According to r²SCAN+rVV10, the 197Au Mössbauer spectrum of monoclinic Fr2Au2S3 in #15 has a nuclear quadrupole splitting of Au of -6.13 mm/s, an Au-site Vzz of -57.7 ×10²¹ V/m² and an EFG asymmetry parameter η at the Au site of 0.10.